DFT results

Within DFT-HSE06, the (F<sub>O</sub> + Sr<sub>Hf</sub>) complex in baddeleyite-type HfO<sub>2</sub> (remark: the host may rearrange around F_O–Sr_Hf(+2); a lower state of F_O–Sr_Hf(+2) may be missing; the host may rearrange around Sr_Hf(+1)) is found to have an E<sub>b</sub> (isolated defects minus complex) for F<sub>O</sub><sup>•</sup> + Sr<sub>Hf</sub><sup>•</sup> -> (F<sub>O</sub>-Sr<sub>Hf</sub>)<sup>••</sup> of 0.42 eV.